{"formula": "LaVO4", "sg": "P4/nbm", "case": "(100) surface, 11.5 Å film", "xc": "r2SCAN+rVV10", "specific surface energy [J m⁻²]": 0.69}
{"formula": "(101) NbRh surface", "sg": "P4/mmm, #123", "case": "thickness t = 9.1 Å", "xc": "DFT (PBEsol)", "specific surface energy [J m⁻²]": 2.49}
{"formula": "(110) Ba2ZnIn surface", "sg": "Fm-3m, #225", "case": "thickness t = 14.5 Å", "xc": "DFT (PBEsol)", "specific surface energy [J m⁻²]": 0.50}
{"formula": "(010) Pb2FeBiO6 surface", "sg": "C2/m, #12", "case": "thickness t = 5.7 Å", "xc": "DFT (PBEsol)", "remark": "not the ground state", "specific surface energy [J m⁻²]": 0.45}
{"formula": "(111) Pd6BBi2 surface", "sg": "Fm-3m, #225", "case": "thickness t = 14.5 Å", "xc": "vdW-DF", "remark": "doubtful: it includes the strain energy of another functional's geometry", "specific surface energy [J m⁻²]": 0.66}
{"formula": "Sc3Zn4Si2", "sg": "P-62m", "case": "(10-10) surface, 22.2 Å film", "xc": "r2SCAN+D3(BJ)-ATM", "specific surface energy [J m⁻²]": 1.80}
{"formula": "(010) ScTiN surface", "sg": "Pnma, #62", "case": "thickness t = 9.4 Å", "xc": "DFT (PBEsol)", "specific surface energy [J m⁻²]": 2.16}
{"formula": "Pt6Cu5Sb", "sg": "Immm", "case": "(001) surface, 11.9 Å film", "xc": "DFT (r2SCAN)", "specific surface energy [J m⁻²]": 2.07}
{"formula": "(110) Au4Ag3Al surface", "sg": "P4/mmm, #123", "case": "thickness t = 6.3 Å", "xc": "PET-OMat-S (machine-learned potential)", "specific surface energy [J m⁻²]": 0.80}
{"formula": "MgPdAuZn", "sg": "F-43m", "case": "(110) surface, 13.3 Å film", "xc": "r2SCAN+SOC", "specific surface energy [J m⁻²]": 1.09}
{"formula": "(100) ordered PbSe0.8Te0.2 surface", "sg": "Immm, #71", "case": "thickness t = 8.7 Å", "xc": "BEEF-vdW", "remark": "doubtful: it includes the strain energy of another functional's geometry", "specific surface energy [J m⁻²]": 0.30}
{"formula": "(010) Al2Si2O7 surface", "sg": "P21/c, #14", "case": "thickness t = 4.7 Å", "xc": "rigid-ion Morse (force field)", "specific surface energy [J m⁻²]": 1.41}